Simulation summary

PBEsol run on Sn6S2PoTe3 [C2/m], +2.25% uniaxial strain along [010] finished: strain energy per atom = 1.784 meV per atom, σ_uniaxial (tensile > 0) = 0.860 GPa
rVV10 run on C3H12AlN [#160], at p = 1 GPa finished: volume per atom = 8.6 A^3/atom
LDA run on InSeI [#156], fixed InSeBr cell finished: m_e* = 0.33 m₀
r2SCAN run on Sn5S3SeTe [#160] finished: D_calc = 5.495 g cm⁻³, nearest-neighbor distance averaged over all atoms = 2.853 Å, a = 4.204 Å, cell parameter along the c axis = 53.08 Å, average distance from the Sn site to its 6 nearest neighbors = 3.014 Å
r2SCAN run on Rb2Ag2TiSe4 [C222] finished: strong optical absorption onset E_onset at 10 μm⁻¹ = 2.365 eV, reflectivity at 589 nm = 24.23 %, real refractive index (589 nm) = 2.932, Im(ñ) at 589 nm = 0.135, real refractive index (193 nm) = 2.083, Im(ñ) at 193 nm = 1.048
LDA run on CrPTe3 [C2/m], -1% biaxial strain in the (001) plane finished: average DOS within approximately ±0.2 eV of the Fermi level = 0.327 states/eV per atom, DOS spin polarization near E_F = 7.26 %, max. atomic spin moment m_s = 3.249 Bohr magnetons
r2SCAN run on IrCu7 [P4/mmm], +1.8% shear strain between [100] and [001] finished: average DOS within approximately ±0.2 eV of the Fermi level = 0.423 states/eV per atom, strain energy per atom = 1.211 meV per atom, τ = 1.778 GPa
PBEsol run on AlGa7P4Sb4 [#160] finished: volume per atom = 24.3 A^3/atom